First-principles data

Ba2InF8 (P-1) / DFT-r2SCAN / principal EFG component Vzz at the Ba site: 6.87 ×10²¹ V/m² / EFG asymmetry parameter η at the Ba site: 0.59 / Ba NQCC (absolute value): 39.2 MHz / highest-frequency Ba NQR line: 20.7 MHz / principal EFG component Vzz at the In site: -6.59 ×10²¹ V/m² / EFG asymmetry parameter η at the In site: 0.42
Cs2HfSeS2 (Cmcm) / r²SCAN+rVV10 / principal EFG component Vzz at the Cs site: -5.34 ×10²¹ V/m² / EFG asymmetry parameter η at the Cs site: 0.97 / Cs NQCC (absolute value): 0.443 MHz / highest-frequency Cs NQR line: 0.085 MHz / principal EFG component Vzz at the Hf site: 14.7 ×10²¹ V/m² / EFG asymmetry parameter η at the Hf site: 0.35
Y2RuAuC (P4/mmm) / DFT-r2SCAN / principal EFG component Vzz at the Y site: -14.6 ×10²¹ V/m² / EFG asymmetry parameter η at the Y site: 0.44 / principal EFG component Vzz at the Ru site: -32.9 ×10²¹ V/m² / EFG asymmetry parameter η at the Ru site: 0.00 / Ru NQCC (absolute value): 366 MHz / highest-frequency Ru NQR line: 110 MHz
SrCa2SnH2 (Cmcm) / DFT-r2SCAN / principal EFG component Vzz at the Sr site: 4.77 ×10²¹ V/m² / EFG asymmetry parameter η at the Sr site: 0.29 / Sr NQCC (absolute value): 35.2 MHz / highest-frequency Sr NQR line: 5.82 MHz / principal EFG component Vzz at the Ca site: 2.98 ×10²¹ V/m² / EFG asymmetry parameter η at the Ca site: 0.22
Ca3BCNCl2 (Pnma) / DFT-r2SCAN / principal EFG component Vzz at the B site: -3.43 ×10²¹ V/m² / EFG asymmetry parameter η at the B site: 0.01 / B NQCC (absolute value): 3.36 MHz / highest-frequency B NQR line: 1.68 MHz / principal EFG component Vzz at the C site: -0.98 ×10²¹ V/m² / EFG asymmetry parameter η at the C site: 0.27
ordered Sr0.5Ca0.5CuSi (P-3m1) / DFT-r2SCAN / principal EFG component Vzz at the Sr site: -4.42 ×10²¹ V/m² / EFG asymmetry parameter η at the Sr site: 0.00 / Sr NQCC (absolute value): 32.6 MHz / highest-frequency Sr NQR line: 5.44 MHz / principal EFG component Vzz at the Ca site: -1.19 ×10²¹ V/m² / EFG asymmetry parameter η at the Ca site: 0.00
NaPdF3 (P2_1/m) / DFT-r2SCAN / principal EFG component Vzz at the Na site: -0.58 ×10²¹ V/m² / EFG asymmetry parameter η at the Na site: 0.31 / Na NQCC (absolute value): 1.46 MHz / highest-frequency Na NQR line: 0.743 MHz
CsScP2S7 (C2) / r²SCAN+rVV10 / principal EFG component Vzz at the Cs site: 5.89 ×10²¹ V/m² / EFG asymmetry parameter η at the Cs site: 0.55 / Cs NQCC (absolute value): 0.488 MHz / highest-frequency Cs NQR line: 0.101 MHz / principal EFG component Vzz at the Sc site: -0.95 ×10²¹ V/m² / EFG asymmetry parameter η at the Sc site: 0.66
SrLa2PtO6 (P2_1/c) / DFT-r2SCAN / principal EFG component Vzz at the Sr site: -4.34 ×10²¹ V/m² / EFG asymmetry parameter η at the Sr site: 0.26 / Sr NQCC (absolute value): 32.0 MHz / highest-frequency Sr NQR line: 5.30 MHz / principal EFG component Vzz at the La site: -15.5 ×10²¹ V/m² / EFG asymmetry parameter η at the La site: 0.54
EuZnCl4 (I41/a) / r²SCAN+rVV10 / principal EFG component Vzz at the Eu site: -0.83 ×10²¹ V/m² / EFG asymmetry parameter η at the Eu site: 0.00 / Eu NQCC (absolute value): 18.1 MHz / highest-frequency Eu NQR line: 5.42 MHz / principal EFG component Vzz at the Zn site: 2.49 ×10²¹ V/m² / EFG asymmetry parameter η at the Zn site: 0.00
Y4Sn2N (I4/mmm) / DFT-r2SCAN / principal EFG component Vzz at the Sn site: -5.00 ×10²¹ V/m² / EFG asymmetry parameter η at the Sn site: 0.00 / principal EFG component Vzz at the N site: 3.45 ×10²¹ V/m² / EFG asymmetry parameter η at the N site: 0.00 / N NQCC (absolute value): 1.70 MHz / highest-frequency N NQR line: 1.28 MHz
HfGa2Al8 (Immm) / DFT-r2SCAN / principal EFG component Vzz at the Hf site: 7.10 ×10²¹ V/m² / EFG asymmetry parameter η at the Hf site: 0.63 / Hf NQCC (absolute value): 579 MHz / highest-frequency Hf NQR line: 119 MHz / principal EFG component Vzz at the Ga site: -7.82 ×10²¹ V/m² / EFG asymmetry parameter η at the Ga site: 0.21
Sr3CoTa2O9 (P-3m1) / r²SCAN+U / principal EFG component Vzz at the Co site: 11.1 ×10²¹ V/m² / EFG asymmetry parameter η at the Co site: 0.00 / Co NQCC (absolute value): 113 MHz / highest-frequency Co NQR line: 24.1 MHz / principal EFG component Vzz at the Ta site: 2.53 ×10²¹ V/m² / EFG asymmetry parameter η at the Ta site: 0.01
Sr2FeGeO6 (Fm-3m) / r²SCAN+U / principal EFG component Vzz at the Sr site: 0.00 ×10²¹ V/m² / principal EFG component Vzz at the Fe site: 0.00 ×10²¹ V/m² / principal EFG component Vzz at the Ge site: 0.00 ×10²¹ V/m² / principal EFG component Vzz at the O site: 12.4 ×10²¹ V/m² / EFG asymmetry parameter η at the O site: 0.00 / O NQCC (absolute value): 7.71 MHz
C10H8MnN6O4S2 (P-1) / r²SCAN+rVV10 / principal EFG component Vzz at the Mn site: -5.90 ×10²¹ V/m² / EFG asymmetry parameter η at the Mn site: 0.18 / Mn NQCC (absolute value): 47.1 MHz / highest-frequency Mn NQR line: 14.0 MHz / principal EFG component Vzz at the S site: 19.7 ×10²¹ V/m² / EFG asymmetry parameter η at the S site: 0.05
Sc2NiB6 (Pbam) / DFT-r2SCAN / principal EFG component Vzz at the Ni site: -2.62 ×10²¹ V/m² / EFG asymmetry parameter η at the Ni site: 0.53 / Ni NQCC (absolute value): 10.3 MHz / highest-frequency Ni NQR line: 5.37 MHz
SrPdSn (P-62m) / DFT-r2SCAN / principal EFG component Vzz at the Sr site: 3.48 ×10²¹ V/m² / EFG asymmetry parameter η at the Sr site: 0.81 / Sr NQCC (absolute value): 25.6 MHz / highest-frequency Sr NQR line: 4.04 MHz / principal EFG component Vzz at the Sn site: 9.92 ×10²¹ V/m² / EFG asymmetry parameter η at the Sn site: 0.46
Y2Sb2O (C2/m) / r²SCAN+rVV10 / principal EFG component Vzz at the O site: 0.63 ×10²¹ V/m² / EFG asymmetry parameter η at the O site: 0.16 / O NQCC (absolute value): 0.391 MHz / highest-frequency O NQR line: 0.117 MHz
WNi6Ag (P4/mmm) / DFT-r2SCAN / principal EFG component Vzz at the W site: 0.96 ×10²¹ V/m² / EFG asymmetry parameter η at the W site: 0.00 / principal EFG component Vzz at the Ag site: 1.19 ×10²¹ V/m² / EFG asymmetry parameter η at the Ag site: 0.00
Ti4GaSiC2 (P-6m2) / DFT-r2SCAN / principal EFG component Vzz at the Ga site: -15.4 ×10²¹ V/m² / EFG asymmetry parameter η at the Ga site: 0.00 / Ga NQCC (absolute value): 63.8 MHz / highest-frequency Ga NQR line: 31.9 MHz / principal EFG component Vzz at the Si site: -8.76 ×10²¹ V/m² / EFG asymmetry parameter η at the Si site: 0.00
Y2ScCu (Pnma) / DFT-r2SCAN / principal EFG component Vzz at the Cu site: 3.32 ×10²¹ V/m² / EFG asymmetry parameter η at the Cu site: 0.39 / Cu NQCC (absolute value): 17.6 MHz / highest-frequency Cu NQR line: 9.04 MHz
Bi2FeSbO8 (Cmmm) / r²SCAN+U / principal EFG component Vzz at the Bi site: 6.06 ×10²¹ V/m² / EFG asymmetry parameter η at the Bi site: 0.93 / Bi NQCC (absolute value): 61.8 MHz / highest-frequency Bi NQR line: 9.54 MHz / principal EFG component Vzz at the Fe site: 9.20 ×10²¹ V/m² / EFG asymmetry parameter η at the Fe site: 0.85
LaPdAu3 (P21/m) / DFT-r2SCAN / principal EFG component Vzz at the La site: -8.82 ×10²¹ V/m² / EFG asymmetry parameter η at the La site: 0.97 / La NQCC (absolute value): 43.9 MHz / highest-frequency La NQR line: 8.46 MHz / principal EFG component Vzz at the Pd site: -11.6 ×10²¹ V/m² / EFG asymmetry parameter η at the Pd site: 0.30
CaLaZnSi3 (Fmmm) / DFT-r2SCAN / principal EFG component Vzz at the Ca site: 0.77 ×10²¹ V/m² / EFG asymmetry parameter η at the Ca site: 0.14 / Ca NQCC (absolute value): 0.758 MHz / highest-frequency Ca NQR line: 0.162 MHz / principal EFG component Vzz at the La site: 1.77 ×10²¹ V/m² / EFG asymmetry parameter η at the La site: 0.50
Y3TaN4 (Cmmm) / DFT-r2SCAN / principal EFG component Vzz at the Ta site: -12.7 ×10²¹ V/m² / EFG asymmetry parameter η at the Ta site: 0.24 / Ta NQCC (absolute value): 971 MHz / highest-frequency Ta NQR line: 207 MHz
La2Ag2In (Cmmm) / DFT-r2SCAN / principal EFG component Vzz at the La site: -6.00 ×10²¹ V/m² / EFG asymmetry parameter η at the La site: 0.81 / La NQCC (absolute value): 29.9 MHz / highest-frequency La NQR line: 5.95 MHz / principal EFG component Vzz at the Ag site: 10.9 ×10²¹ V/m² / EFG asymmetry parameter η at the Ag site: 0.20
indium oxide (R-3) / DFT-r2SCAN / principal EFG component Vzz at the O site: -4.45 ×10²¹ V/m² / EFG asymmetry parameter η at the O site: 0.37 / O NQCC (absolute value): 2.76 MHz / highest-frequency O NQR line: 0.806 MHz
Ba3In2MoO9 (P-3m1) / DFT-r2SCAN / principal EFG component Vzz at the In site: 1.87 ×10²¹ V/m² / EFG asymmetry parameter η at the In site: 0.00 / In NQCC (absolute value): 34.8 MHz / highest-frequency In NQR line: 5.80 MHz / principal EFG component Vzz at the Mo site: 2.06 ×10²¹ V/m² / EFG asymmetry parameter η at the Mo site: 0.00
RbAgAu2S2 (C2/m) / r²SCAN+rVV10 / principal EFG component Vzz at the Rb site: -3.40 ×10²¹ V/m² / EFG asymmetry parameter η at the Rb site: 0.61 / Rb NQCC (absolute value): 11.0 MHz / highest-frequency Rb NQR line: 5.83 MHz / principal EFG component Vzz at the Ag site: -17.6 ×10²¹ V/m² / EFG asymmetry parameter η at the Ag site: 0.12
Cs3Mn2I8 (R-3m) / r²SCAN+U+rVV10 / principal EFG component Vzz at the Mn site: -2.57 ×10²¹ V/m² / EFG asymmetry parameter η at the Mn site: 0.00 / Mn NQCC (absolute value): 20.5 MHz / highest-frequency Mn NQR line: 6.15 MHz
Sc4GaSnN2 (P-6m2) / DFT-r2SCAN / principal EFG component Vzz at the N site: 0.26 ×10²¹ V/m² / EFG asymmetry parameter η at the N site: 0.00 / N NQCC (absolute value): 0.127 MHz / highest-frequency N NQR line: 0.096 MHz
SnNS (P2_1/c) / r²SCAN+rVV10 / principal EFG component Vzz at the Sn site: -19.1 ×10²¹ V/m² / EFG asymmetry parameter η at the Sn site: 0.01 / principal EFG component Vzz at the N site: -11.3 ×10²¹ V/m² / EFG asymmetry parameter η at the N site: 0.02 / N NQCC (absolute value): 5.59 MHz / highest-frequency N NQR line: 4.22 MHz